We ran PBE+D3(BJ) on SnZnSe2 (space group R3m) and found that its direction-averaged hole mass mh (harmonic mean) is 0.267 m_0, its GH is 14.62 GPa, its E_Hill is 37.40 GPa, its elastic constant C11 is 70.63 GPa and its elastic constant C12 is 23.82 GPa.

We ran PBE+D4 on NaAg2Cu3Cl6 (space group P31m) and found that its direction-averaged hole mass mh (harmonic mean) is 0.929 m_0.

When Al2Cl5F (space group I4/mmm) is calculated with r2SCAN meta-GGA (remark: doubtful), the direction-averaged hole mass mh (harmonic mean) is 0.877 m_0.

We ran vdW-DF2 on a sheet of ZrGeTe4 (space group Cmc21) (2-layer) and found that its direction-averaged hole mass mh (harmonic mean) is 0.259 m_0.

When a sheet of In3GaTe4 (space group Pm) (2-layer) is calculated with r²SCAN+D3(BJ), the direction-averaged hole mass mh (harmonic mean) is 1.802 m_0.

We ran DFT (PBEsol) on lithium zinc antimonide (space group F-43m) and found that its direction-averaged hole mass mh (harmonic mean) is 0.109 m_0, its GH is 29.04 GPa, its E_Hill is 72.37 GPa, its elastic constant C11 is 76.88 GPa, its elastic constant C12 is 32.79 GPa and its elastic constant C44 is 34.93 GPa.

When NaLi3B4O8 (space group P1) is calculated with DFT (PBEsol) (remark: doubtful), the direction-averaged hole mass mh (harmonic mean) is 2.694 m_0.

When a sheet of MoTe4Br (space group P-1) (2 layers) is calculated with r2SCAN meta-GGA (remark: doubtful), the direction-averaged hole mass mh (harmonic mean) is 0.921 m_0.

We ran r²SCAN+D3(BJ)-ATM on Cs4SnGeICl11 (space group Cm) and found that its direction-averaged hole mass mh (harmonic mean) is 1.287 m_0 and its ΔE_mix vs. R-3m Cs4SnGeCl12 and R-3m Cs4SnGeI12 is 10.11 meV/atom.

We ran r²SCAN+D3(BJ) on In4Ga2TeSe5 (space group Cm) and found that its direction-averaged hole mass mh (harmonic mean) is 0.238 m_0.

When Cs2Te3 (space group Cmc21) is calculated with DFT (PBE), the direction-averaged hole mass mh (harmonic mean) is 1.091 m_0.

When Al4B2P5N (space group P1) is calculated with PBEsol+D3, the direction-averaged hole mass mh (harmonic mean) is 0.426 m_0.

When Al4As3P (space group Pm) is calculated with DFT (PBE) (remark: doubtful: the gap is so narrow that the bands may be inverted), the direction-averaged hole mass mh (harmonic mean) is 0.247 m_0.

We ran DFT (PBE) on Al6P2As3Sb (space group Cm) (remark: doubtful) and found that its direction-averaged hole mass mh (harmonic mean) is 0.285 m_0.

When Y2Sc3InN6 (space group C2/m) is calculated with DFT (PBEsol), the direction-averaged hole mass mh (harmonic mean) is 0.577 m_0.

When CsKCl2 (space group Cmcm) is calculated with r2SCAN meta-GGA (remark: doubtful), the direction-averaged hole mass mh (harmonic mean) is 2.639 m_0.

We ran r2SCAN meta-GGA on Be2ZnF6 (space group C222) and found that its direction-averaged hole mass mh (harmonic mean) is 3.817 m_0.

When GeTiO3 (space group R-3) is calculated with GLLB-SC, the direction-averaged hole mass mh (harmonic mean) is 0.569 m_0.

We ran DFT (PBE) on lithium carbonate (space group C2/m) (remark: doubtful) and found that its direction-averaged hole mass mh (harmonic mean) is 2.590 m_0.

We ran revTPSS on ScBiSb2Se3Te3 (space group Pm) and found that its direction-averaged hole mass mh (harmonic mean) is 0.657 m_0.

We ran DFT (PBEsol) on HfZrW2N4O4 (space group P1) (remark: doubtful) and found that its direction-averaged hole mass mh (harmonic mean) is 1.370 m_0.

We ran r²SCAN+D3(BJ) on CdAsSe3 (space group R-3) and found that its direction-averaged hole mass mh (harmonic mean) is 0.929 m_0, its GH is 15.80 GPa, its E_Hill is 39.88 GPa, its elastic constant C11 is 80.44 GPa, its elastic constant C12 is 28.31 GPa and its elastic constant C13 is 10.33 GPa.

We ran DFT-LDA on Y2TaNbO8 (space group P1) and found that its direction-averaged hole mass mh (harmonic mean) is 1.771 m_0.

We ran PBE+D4 on a sheet of Bi2TeSe2 (space group C2/m) (2-layer) and found that its direction-averaged hole mass mh (harmonic mean) is 0.405 m_0.

We ran DFT (PBE) on Al5P4As (space group R3m) and found that its direction-averaged hole mass mh (harmonic mean) is 0.365 m_0, its GH is 45.61 GPa, its E_Hill is 114.8 GPa, its elastic constant C11 is 148.8 GPa and its elastic constant C12 is 49.40 GPa.

When InAlGa2As3Sb (space group Cm) is calculated with r2SCAN meta-GGA, the direction-averaged hole mass mh (harmonic mean) is 0.116 m_0, the max. Γ phonon freq. (computed cell) is 348.6 1/cm and the ΔE_mix vs. Cm InGa3As3Sb and Cm InAl3As3Sb is -2.477 meV/atom.

When SnPtS2Se2 (space group P2/m) is calculated with PBE+D3(BJ) (remark: doubtful: the gap is so narrow that the bands may be inverted), the direction-averaged hole mass mh (harmonic mean) is 0.275 m_0.

When Sc2AlIn3N6 (space group C2/m) is calculated with DFT (PBE), the direction-averaged hole mass mh (harmonic mean) is 0.483 m_0.

We ran r2SCAN meta-GGA on Al2AsP (space group Cm) and found that its direction-averaged hole mass mh (harmonic mean) is 0.398 m_0.

When beta-quartz germania (space group P6222) is calculated with r²SCAN+D3(BJ) (remark: doubtful), the direction-averaged hole mass mh (harmonic mean) is 3.492 m_0.

We ran DFT (PBE) on scandium aluminate (space group R3c) and found that its direction-averaged hole mass mh (harmonic mean) is 1.108 m_0.

We ran WC on Li4Zn4AsP3 (space group P-43m) and found that its direction-averaged hole mass mh (harmonic mean) is 0.182 m_0.